Calculated properties

When CrFe3Sb4 (P-3m1) is calculated with TM, the net spin moment is 0.66 μB/atom.
When a (100) slab of Sr2SbBr (I41/amd) (9.7 Å film) is calculated with PBEsol, the γ_surf is 0.37 J/m².
When Ir2PdNi (R-3m) is calculated with MACE-MPA-0 (machine-learned potential), the V/N is 13.8 Å³/atom.
When a (010) thin film of HfAuN (about 10 Å thick (on the ordered crystal's own axes), with Cu for the outermost Au) is calculated with HISS (remark: doubtful), the density of states N(E) averaged over approximately E_F ± 0.2 eV is 0.173 states/eV per atom.
We ran HSE06 on the (11-20) surface of PtAu3 (R-3m) (7.1 Å film) (remark: doubtful) and found that its density of states N(E) averaged over approximately E_F ± 0.2 eV is 0.322 states/eV per atom.
When S-site Cl (Cl_S) (site 1 of 4) in CsCr5S8 (C2/m) (1 in 16) is calculated with PBEsol (remark: not the ground state; doubtful: the moment doesn't fit the electron count, so bands are partly filled on this k-mesh), the total magnetic moment per cell is 29.23 μB and the maximum spin magnetic moment on a single atom is 2.719 μB.
When ordered Cd0.8Hg0.2Se0.2Te0.8 (Cm) is calculated with HSE06, the V/N is 34.0 Å³/atom.
We ran PBEsol on a (11-20) slab of PtPdAgB (R3m) (4.6 Å film) and found that its γ_surf is 1.61 J/m².
We ran HSE06 on Ge6SnSe8 (R-3) and found that its theoretical direct band gap is 0.952 eV.
When ZrFeNi2Pd2 (Imm2) is calculated with r2SCAN, the density of states N(E) averaged over approximately E_F ± 0.4 eV is 0.805 states/eV per atom, the near-E_F spin polarization is -53.59 % and the maximum spin magnetic moment on a single atom is 3.141 μB.
We ran PET-OMat-S+D3(BJ) (machine-learned potential) on SiTe2 (C2/c) and found that its V/N is 32.7 Å³/atom.
When Sr substituting for Ca in CaMg4Au2 (P42/mnm) (1 in 4) is calculated with HSE06, the density of states N(E) averaged over approximately E_F ± 0.4 eV is 0.342 states/eV per atom.
We ran PBEsol on the (110) surface of WRhPt3Ni (Cmcm) (8.1 Å film) and found that its work function φ is 5.07 eV.
We ran HSE06 on a (100) slab of Sn3O4 (tritin tetroxide) (Pbam) (10.9 Å film) and found that its VBM depth below vacuum is 5.67 eV.
We ran r2SCAN+rVV10 on Sc3SiC (Pm-3m) and found that its density of states N(E) averaged over approximately E_F ± 0.4 eV is 0.420 states/eV per atom.
Experimentally, SnO2 (P42/mnm) has an ionisation energy of 8.6 eV. When a (101) slab of rutile tin dioxide (10.7 Å film) is calculated with HSE06, the VBM depth below vacuum is 8.31 eV.